With r2SCAN+rVV10, we obtain for a $\mathrm{Co_{Nb}}$ center in Nb$_3$Rh [Pm$\bar{3}$n, no. 223] (site fraction 1/24) a substitution energy E$_{sub}$ of 1.10 eV. With DFT-r2SCAN, we obtain for CoNi$_3$Ge$_4$ [Pm, no. 6] a lattice constant a of 5.292 angstrom, a unit cell dimension b of 3.395 angstrom and a c of 5.857 angstrom. Calculations on a $\mathrm{S_{i}}^{×}$ center in ordered CdS$_{0.5}$Se$_{0.125}$Te$_{0.375}$ [P1, no. 1] (32-atom simulation cell) with DFT (LDA) yield a theoretical ε(lowest unoccupied) − ε(highest occupied) of 0.188 eV. With r2SCAN+D3(BJ), we obtain for a $\mathrm{V_{Al}}^{×}$ center (next to 6 Al, 6 Rh and 2 Ru) in RuRh$_3$Al$_4$ [Pmmm, no. 47] (32-atom host supercell, chemical potentials taken from the elemental phases) a formation energy of 4.24 eV. With DFT-r2SCAN, we obtain for a $\mathrm{V_{N}}^{×}$ center (site 2 of 4) in Ga$_6$N$_4$PAs [P3m1, no. 156] (36-atom simulation cell) a theoretical ε(lowest unoccupied) − ε(highest occupied) of 0.000 eV. Calculations on LaAu$_2$ZnGa$_2$ [P$\bar{3}$m1, no. 164] with DFT-HSE06 yield a theoretical bandgap of 0.00 eV. Calculations on a (001)-oriented SrCuS$_2$ surface [Cmcm, no. 63] (9.0 Å thick film) with DFT-HSE06 yield a theoretical bandgap of 1.55 eV. With TASK, we obtain for FeSeS [P2$_1$3, no. 198] (remark: doubtful) a hole effective mass (harmonic mean over directions) of 2.896 m_e.